First-principles data

Crystal & Symmetry & Case & Functional & Result \\
\hline
Sc$_{4}$Mg$_{3}$Ga & P4/mmm & (100) facet, top layer 4 Sc, then Mg$_{3}$Ga and, on the other side, top layer Mg$_{3}$Ga, then 4 Sc & r2SCAN & mean surface energy 1.23 J/m²; mean tensile surface stress averaged over directions 1.4 N/m \\
ZrTiAs & I4/mmm & (101) facet, top layer half a plane of Zr, then Ti and, on the other side, top layer half a plane of Zr, then As & r2SCAN & mean surface energy 2.12 J/m²; mean tensile surface stress averaged over directions 2.5 N/m \\
Ga$_{2}$V$_{3}$O$_{8}$ & Cmce & (001) facet, top layer Ga, then 2 O and, on the other side, top layer V$_{2}$O$_{4}$, then Ga & r2SCAN & mean surface energy 1.21 J/m²; mean tensile surface stress averaged over directions 0.8 N/m \\
Y$_{2}$Si$_{9}$B$_{36}$C & Cm & (20$\bar{1}$) facet, top layer half a plane of Y, then Si$_{3}$B$_{3}$C and, on the other side, top layer half a plane of Y, then Si & r2SCAN & mean surface energy 2.32 J/m²; mean tensile surface stress averaged over directions 0.2 N/m \\
SrAu$_{2}$Al$_{3}$ & C2/m & (001) facet, top layer Al, then Al and Au and, on the other side, top layer Sr, then Au & r2SCAN & mean surface energy 1.08 J/m²; mean tensile surface stress averaged over directions 0.3 N/m \\
Zn$_{4}$OS$_{3}$ & P$\bar{4}$3m & (100) facet, top layer half a plane of Zn, then OS and, on the other side, top layer half a plane of Zn, then 2 S & r2SCAN & mean surface energy 0.77 J/m²; mean tensile surface stress averaged over directions -0.6 N/m \\
MnNiAs & P$\bar{6}$2m & (11$\bar{2}$1) facet, top layer 2 As, then 2 Mn and, on the other side, top layer NiAs, then Mn & r2SCAN & mean surface energy 0.99 J/m²; mean tensile surface stress averaged over directions 2.1 N/m \\
Er3FeSi3 & C2/m & (001) surface, ending in Er over Si and, on the other side, ending in ErSi over ErSi & r2SCAN & mean surface energy 1.34 J/m²; mean tensile surface stress averaged over directions 1.8 N/m \\
Fe$_{6}$Ge$_{2}$Si & P$\bar{6}$2m & (11$\bar{2}$0) facet, top layer 2 Fe, then Ge$_{2}$Si and, on the other side, top layer Fe, then 2 Fe & r2SCAN & mean surface energy 1.80 J/m²; mean tensile surface stress averaged over directions 0.2 N/m \\
Fe$_{3}$Co & I4/mmm & (101) facet, top layer half a plane of Fe, then Fe, Fe, Fe and Co and, on the other side, top layer half a plane of Fe, then Fe and Co & r2SCAN & mean surface energy 2.83 J/m²; mean tensile surface stress averaged over directions 1.7 N/m \\
HfAu & P4/nmm & (101) facet, top layer Hf, then Hf and, on the other side, top layer Au, then Au & r2SCAN & mean surface energy 1.98 J/m²; mean tensile surface stress averaged over directions 2.0 N/m \\
Zr$_{2}$Co$_{12}$P$_{7}$ & P$\bar{6}$ & (10$\bar{1}$0) facet, top layer Co, then P, Co and Co and, on the other side, top layer Co, then P and Zr & r2SCAN & mean surface energy 2.04 J/m²; mean tensile surface stress averaged over directions 1.0 N/m \\
Sm$_{2}$Mn$_{12}$P$_{7}$ & P$\bar{6}$ & (11$\bar{2}$0) facet, top layer Sm (out of Sm$_{2}$P), then P and, on the other side, top layer Mn, then SmP (out of Sm$_{2}$P) and Mn & r2SCAN & mean surface energy 1.54 J/m²; mean tensile surface stress averaged over directions 0.2 N/m \\
La$_{6}$P$_{2}$Te$_{3}$S & C2/m & (100) facet, top layer La, then TeS and, on the other side, top layer La, then PTe, La, La and PTe & r²SCAN+rVV10 & mean surface energy 0.71 J/m²; mean tensile surface stress averaged over directions 1.0 N/m \\
CuAl2O4 & Fd-3m & (111) surface, ending in half a plane of O over Cu and, on the other side, ending in half a plane of O over 3 Al & r2SCAN & mean surface energy 2.11 J/m²; mean tensile surface stress averaged over directions 2.2 N/m \\
AgInTeS & I2$_{1}$2$_{1}$2$_{1}$ & (110) facet, top layer S, then AgIn and, on the other side, top layer Te, then AgIn & r²SCAN+rVV10 & mean surface energy 0.44 J/m²; filled surface states above valence top 0.23 eV; mean tensile surface stress averaged over directions 0.4 N/m \\
Pd$_{3}$Ga$_{7}$ & Im$\bar{3}$m & (110) facet, top layer Ga, then Pd and, on the other side, top layer Pd, then Ga & r2SCAN & mean surface energy 1.08 J/m²; mean tensile surface stress averaged over directions 0.0 N/m \\
BaAg2GaSn & Imm2 & (011) surface, ending in half a plane of Ba over Ag and, on the other side, ending in half a plane of Ba over Sn & r2SCAN & mean surface energy 0.79 J/m²; mean tensile surface stress averaged over directions 0.7 N/m \\
GdNi$_{4}$B & P6/mmm & (10$\bar{1}$0) facet, top layer Gd$_{2}$Ni$_{2}$, then NiB and, on the other side, top layer NiB, then 4 Ni & r2SCAN & mean surface energy 2.10 J/m²; mean tensile surface stress averaged over directions 1.7 N/m \\
LiDySn & P6$_{3}$mc & (10$\bar{1}$0) facet, top layer Li$_{2}$Sn$_{2}$, then 2 Dy and, on the other side, top layer Li$_{2}$Sn$_{2}$, then Dy & r2SCAN & mean surface energy 1.24 J/m²; mean tensile surface stress averaged over directions 0.6 N/m \\
SbSe$_{2}$ & C2/m & (001) facet, top layer Se, then Sb & r²SCAN+rVV10 & mean surface energy 0.21 J/m²; cleavage energy 26.1 meV/Å²; mean tensile surface stress averaged over directions 0.6 N/m \\
Fe$_{2}$PdAl$_{3}$ & P4/mmm & (100) facet, top layer Fe$_{2}$Pd, then 3 Al and, on the other side, top layer 3 Al, then Fe$_{2}$Pd & r2SCAN & mean surface energy 2.13 J/m²; mean tensile surface stress averaged over directions 2.1 N/m \\
MnCoGe & P3m1 & (0001) facet, top layer Ge, then Co, Mn and Ge and, on the other side, top layer Mn, then Co & r2SCAN & mean surface energy 1.42 J/m²; mean tensile surface stress averaged over directions 1.3 N/m \\
ErMn$_{2}$ & P6$_{3}$/mmc & (10$\bar{1}$1) facet, top layer half a plane of Mn, then Mn and ErMn and, on the other side, top layer half a plane of Mn, then Er & r2SCAN & mean surface energy 1.57 J/m²; mean tensile surface stress averaged over directions 0.9 N/m \\